Crystal; Symmetry; Case; Method; Remark; Result
α-quartz GeO2; P3121; interstitial W; DD-RSH-CAM; "a lower state may be missing; spin-orbit coupling matters here, and is left out; less sure for a partly filled d or f shell; the host's gap may be too wide; the guest may have taken a host atom's site; this method missed its lab check"; "(4+/3+) CTL above the VBM 3.65 eV; (4+/3+) CTL below the CBM 5.01 eV; (3+/2+) CTL above the VBM 4.83 eV; (3+/2+) CTL below the CBM 3.84 eV"
gaseous TaCl4(acac)⁻; -; doublet, anion of: (acetylacetonato)tetrachlorotantalum; ωB97X-D3(BJ); -; ZPVE 3.175 eV
Ca and Si co-doped wurtzite AlN (25% and 25% of cation sites, respectively); -; stress-free, Al24Ca12Si12N48 SQS supercell, one configuration; LDA; not checked against measurements; "cell length a 3.216 Å; unit-cell parameter c 5.028 Å"
bilayer of α-In2Se3 (fourfold side down) on α-In2Se3 (fourfold side up) midway between AcBbA BcCaB and AcBbA CaAbC stacking; -; out-of-plane pressure of 2 GPa, stacking labeled bottom to top, anions in uppercase; HSE06-D3(BJ) on r2SCAN+rVV10 geometries; "not checked against measurements; a layer's own planes slip at some shifts, so it may keep its form only by symmetry; sensitive to the layer spacing, which this method didn't relax"; energy (enthalpy) relative to AcBbA BcCaB stacking 54.69 meV per unit cell
rocksalt MgO with 1 Mg replaced by Be in a supercell of 16 formula units; -; pseudomorphic (111) layer on NbN, Cm symmetry; r2SCAN+rVV10; not checked against measurements; "average distance from Mg to its bonded neighbors 2.146 Å; shortest Mg bond length 2.028 Å; ECoN(Mg) 5.8; maximum displacement d_max of Mg from its ideal site 0.14 Å; average distance from Be to its bonded neighbors 1.628 Å; shortest Be bond length 1.611 Å"
amorphous InGaZnO4 with a surface OH density of 6.9 nm⁻²; -; B atom (bonded to 3 F, and to O of the surface) of intact adsorbed BF3, θ = 0.86 nm⁻²; r2SCAN ΔSCF on r2SCAN+rVV10 geometries; "its lab check passed, but had no case like this; one small patch, and a learned potential made the glass; the surface is metastable, as it has a lower form; partly dissociated, with a bond stretched by over 18%; a bond of the surface opens"; E_B(B 1s) (adsorbate-free surface E_vac = 0, calibrated to one experimental line) 198.80 eV
Si dangling bond (backed by two Si and one Ge) with N in place of the Si near the interface of HfO2/SiO2 on Si0.75Ge0.25(001) strained to Si; -; 0.5 Å into Si0.75Ge0.25 from interface 1 (top (001) face of Si0.75Ge0.25, in contact with SiO2); TASK; "one site in one model; one charge is only metastable; the same calculation in HSE06 missed its lab check"; energy of the -1/-2 transition level relative to the valence-band edge of Si0.75Ge0.25 0.85 eV
Wulff-shaped particle of tetragonal (P42/nmc) ZrO2; -; with water at a chemical potential of -1.5 eV from a free molecule's energy at 0 K, from bulk and surface energies alone; r2SCAN on r2SCAN+rVV10 geometries; "the same calculation in r2SCAN+rVV10 missed its lab check; rough under about 2 nm"; equivalent sphere diameter below which it is more stable than the monoclinic (P21/c) phase (at that phase's density) 0.55 nm
monoclinic HfO2; P21/c; Tc on Hf's site, net spin 2 μB at charge -1 and 1 μB at charge -2; HSE06; such energies were too low in their lab check; vertical absorption energy for exciting an electron from the defect at charge -2 to the conduction band 1.70 eV
GaAs(110) with one OH on each top Ga and one H on each top As, with adsorbed NH3; -; coverage 0.74 per nm², reacted: NH4 (with H from the surface, unbound); ωB97M-V//r2SCAN+rVV10; "not checked against measurements; the surface is metastable, as it has a lower form; other products may be lower"; reactive adsorption energy relative to the gas-phase molecule (negative = exothermic) -1.20 eV
pristine Ru(0001); -; "surface Ru atom (bonded to 9 Ru, and to Si of the adsorbate; level with the adsorbate-free surface's top heavy atom) beside reacted SiMe3(OEt) (split into C4H11OSi (on Ru) and CH3 (on Ru)), θ = 0.99 nm⁻²"; r2SCAN on r2SCAN+rVV10 geometries; other products may be lower; "ground-state Bader charge of Ru -0.33 e; Bader atomic charge q(Ru) in the core-hole final state, hole charge counted -0.61 e"
single Mn atom on freestanding 1H-WSe2 monolayer with an Se divacancy formed by removing the top and bottom Se atoms of one column; -; -; HSE06+rVV10 on r2SCAN+rVV10 geometries; the same calculation in r2SCAN+rVV10 missed its lab check; "binding energy at the most stable site, relative to the free atom (positive = bound) 2.43 eV; E_TS (through-sheet penetration, free atom = 0) 0.91 eV; energy at the most stable site relative to an adatom on the pristine sheet -2.16 eV; energy at the top of the pass-through path measured from the adatom state on the pristine monolayer 1.18 eV"
the reaction Ti(CH2)* → Ti* + CH2* on Si-terminated C49-TiSi2(021) (axes a < c < b); -; -; harmonic transition-state theory on rev-vdW-DF2; "this method missed its lab check on barriers; the saddle has no imaginary mode on a rigid slab; an earlier saddle may be higher"; "log10(k_1/s⁻¹), forward step, T = 200 °C 9.4; log10(k_1/s⁻¹), forward step, T = 300 °C 10.0; log10(k_1/s⁻¹), forward step, T = 400 °C 10.5; log10 k_b (s⁻¹ per site, unit coverages) at 300 °C 10.1"
the gas-phase reaction Pb(OtBu)4 → Pb(OtBu)3 + OtBu; -; -; PBE0-D3(BJ); -; "d_reactant(Pb-O), leaving ligand 2.064 Å; summed Wiberg-Mayer bond order to the departing ligand 0.70; compliance-based force constant of the bond that breaks 242 N/m; Q_Bader(L), L = leaving ligand, reactant geometry -0.51 e; electronic dissociation energy with fragments kept at their geometries in the reactant 222 kJ/mol"
Cl at the Σ5 (310)[001] symmetric tilt grain boundary in fcc Ir; -; 1.07 solute atoms per nm²; PBEsol; the same calculation in r2SCAN missed its lab check; ΔE_seg of the lowest-energy segregation site vs. the most stable bulk Ir site (negative = favourable) -2.13 eV
alpha-cristobalite SiO2 (101) surface, single silanol coverage 4.9 /nm²; -; reaction O-H* + BBr3 → O-BBr2* + HBr (first ligand exchange), surface cell area 1.63 nm²; ωB97M-V//r2SCAN+rVV10 with a CCSD(T) cluster correction; not checked against measurements; "pre-reaction adsorption energy, negative when bound -0.82 eV; ΔE_rxn from the separated reactants to the separated products -0.78 eV; energy change from separated reactants to products still adsorbed on the surface -1.15 eV; energy needed to release the adsorbed product into the gas phase 0.37 eV"
Al substituting for Si at the Σ5 (310)[001] symmetric tilt grain boundary in fluorite CoSi2; -; solute coverage 1.12 atoms/nm²; r²SCAN; a lower structure may exist; "shortest aluminum-cobalt distance 2.46 Å; shortest aluminum-silicon distance 2.54 Å; net atomic charge of the Al solute from Bader analysis 2.09 e; change in grain boundary normal expansion with respect to the clean boundary 0.01 Å"
an isolated pair of neutral H and La atoms; -; lowest electronic state found, spin-unrestricted; scalar-relativistic r2SCAN; -; "⟨S²⟩ at 0.25 Å 0.01; ⟨S²⟩ at 0.3 Å 0.01; ⟨S²⟩ at 0.35 Å 0.00; ⟨S²⟩ at 0.4 Å 0.00; ⟨S²⟩ at 0.45 Å 0.00; ⟨S²⟩ at 0.5 Å 0.41"
IrCl(CO)* → Ir(CO)* + Cl* on Al/Ir-terminated IrAl(110); -; -; harmonic transition-state theory on r2SCAN+rVV10//rev-vdW-DF2; the same calculation in rev-vdW-DF2 missed its lab check on barriers; "log10(k_1/s⁻¹), forward step, T = 200 °C 6.3; log10(k_1/s⁻¹), forward step, T = 300 °C 7.4; log10(k_1/s⁻¹), forward step, T = 400 °C 8.2; log10 k_b (s⁻¹ per site, unit coverages) at 300 °C 10.7"
(30-34) twinning boundary in the WC-type phase of MoP; -; -; r²SCAN; -; "minimum Mo-Mo distance 2.83 Å; shortest molybdenum-phosphorus distance 2.37 Å; minimum P-P distance 2.33 Å"
C2H6(ads) on Al3Ti(110) with Al termination; -; -; rev-vdW-DF2; this method missed its lab check; "ΔE_ads (negative for stable adsorption) -0.20 eV; formation energy ΔE_f with respect to gaseous CH4 and H2 0.51 eV"
AlN(0001), with NH2 on three in four of the top Al atoms and NH3 on the rest; -; reaction AcOH → C2H3O2* + H* (AcOH = acetic acid), 1.00 nm² cell; HSE06-D3(BJ)//r2SCAN+rVV10; "not checked against measurements; the polar slab has an unscreened field"; energy change of reaction from isolated reactants to adsorbed products -0.82 eV
complex of one oxygen vacancy and 2 hydrogen atoms near the a-HfO2/a-In2O3 interface; -; at a depth of 0.6 Å in amorphous In2O3 from interface 1; HSE06; "one site in one model; one charge is only metastable; the passivant doesn't stay bonded at the defect; includes a wider rearrangement of the stack; this method missed its lab check"; "ε(+4/+3) − E_VBM, a-In2O3 4.84 eV; ε(+4/+2) − E_VBM, a-In2O3 3.05 eV"
the gas-phase reaction AsCl2I → AsCl2 + I; -; -; PBE0-D3(BJ); -; "bond dissociation enthalpy (BDE) at 298 K 190.9 kJ/mol; ΔrS(298 K, 1 bar) 126 J/(mol K)"
ethylenediamine-assisted hydrolysis of the Si–N bond in the silicon nitride cluster model Si(NH2)3-N(SiH3)2 in aqueous solution; -; with 3 extra explicit solvent waters and 1 molar etchant, a second alternative (associative) to the lowest-lying pathway found; PBE0-D3(BJ)/SMD//B3LYP-D4; "this method missed its lab check; ωB97M-V's Si-N barriers are far below those from measured etch rates"; largest free energy barrier at 25 °C measured from the reactants or any preceding minimum 79.9 kJ/mol
wurtzite AlN doped with 8.33% La on the cation sites; -; (0001) film, +1% biaxial strain, one Al44La4N48 SQS, lowest-barrier unconstrained switching path found, 48 f.u.; LDA; not checked against measurements; ΔE_sw (switching barrier) 61.9 meV per formula unit
ferroelectric o-phase (Pca21) HfO2 (001) layer between two grounded Re (0001) contacts; -; 8 cation monolayers, misfit taken up by straining the hcp Re, atomically abrupt interfaces, no domain walls, polarization referred to the cubic fluorite structure; RPBE on r2SCAN+rVV10 geometries; "the same calculation in r2SCAN+rVV10 missed its lab check; the electrode is strained by up to 5.3%; includes any change in the interface's bonding"; electron barrier with polarization pointing away from the electrode minus that with it pointing toward the electrode -1.00 eV
reaction CoCp(CO)* → Co(CO)* + (Cp)* on Al/Co-terminated CoAl(110); -; -; harmonic transition-state theory on rev-vdW-DF2; "this method missed its lab check on barriers; DFT didn't follow the whole path"; "log10(k_1/s⁻¹), forward step, T = 200 °C 0.5; log10(k_1/s⁻¹), forward step, T = 300 °C 2.8; log10(k_1/s⁻¹), forward step, T = 400 °C 4.3; log10 k_b (s⁻¹ per site, unit coverages) at 300 °C 9.7"
one Hf atom on freestanding graphene containing a 55-77 Stone-Wales defect; -; -; rev-vdW-DF2 on r2SCAN+rVV10 geometries; the same calculation in r2SCAN+rVV10 missed its lab check; "binding energy at the most stable site, relative to the free atom (positive = bound) 3.69 eV; E_TS (through-sheet penetration, free atom = 0) -0.11 eV; energy at the most stable site relative to an adatom on the pristine sheet -2.07 eV; energy at the top of the pass-through path measured from the adatom state on the pristine monolayer 1.51 eV"
amorphous Ga-Zn oxide (Ga:Zn = 1:2); -; hydroxyl's O at interstitial H (charge +1); r2SCAN ΔSCF; "a learned potential made the glass; without the cell's charged background, about 0.2 eV higher per unit of positive charge; most sites include a lasting rearrangement of the glass"; "average O 1s chemical shift from the mean oxygen binding energy in the defect-free film (8 sites) 1.48 eV; O 1s BE shift vs. the defect-free film's O mean (lowest of 8 sites) 0.58 eV; O 1s core-level binding energy shift relative to the O average in the defect-free film (maximum over 8 sites) 2.35 eV"
a-InGaZnO (In:Ga:Zn = 3:1:2); -; "O atom (bonded to 1 In and 2 Zn; 3.07 Å from the defect) at an O vacancy holding two H (charge +2; as one H on metal and a hydroxyl; the missing O was bonded to 4 In; nearest metals In at 2.0 Å, In at 2.2 Å, In at 2.3 Å, In at 2.5 Å and Ga at 3.5 Å)"; r²SCAN; "not checked against measurements; a learned potential made the glass; includes a lasting rearrangement of the glass; without the cell's charged background, about 0.2 eV higher per unit of positive charge; with the core hole its sign may differ"; "O 1s binding energy shift in the initial-state approximation, relative to the O mean in the pristine film 0.07 eV; O 1s binding energy shift in the initial-state approximation, relative to the same atom without the defect 0.03 eV"
the reaction CHCHCHCHCCH* → CHCCHCHCCH* + H* on Mo(111); -; -; optB88-vdW//rev-vdW-DF2; not checked against measurements; Δ_rE for separately adsorbed species -0.90 eV